{"compound": "amorphous HfO2 (6.7 OH per nm²) after substitution of F for OH at 6.7 per nm²", "system": "recoil ejection of HfF4 from the surface, kick along the outward normal to the group HfF4 as a whole with ligands that it shared with its neighbours, which has 2 Hf-O and 3 F-Hf bonds to the surface and whose Hf lies 1.90 Å below the highest atom, 1.19 nm² cell at 0 K", "method": "r2SCAN", "remark": "a learned potential made the glass", "mean length of its Hf-O bonds to the surface (before the kick) [Å]": 2.02, "mean length of its F-Hf bonds to the surface (before the kick) [Å]": 2.08, "mean Hf-F bond length within the group (before the kick) [Å]": 2.07, "total Bader charge of the group (before the kick) [e]": -0.20, "Bader charge of the kicked Hf (before the kick) [e]": 2.71, "mean Bader charge of the Hf bonded to it (before the kick) [e]": 2.67}
{"compound": "hydroxylated α-cristobalite SiO2(101) (single silanols, 4.9 OH/nm²)", "system": "band of the Si-O stretch of OH bonded to Mo and Si (mixed with the bend of OH bonded to Si; motion of the slab's own bonds; 2 modes per cell) at the reacting site after the step Mo(CO)6 → Mo(CO)5* + CO, 1.6 nm² cell", "method": "PBEsol", "remark": "the product may have lower forms", "mean length of the stretching bonds [Å]": 1.661}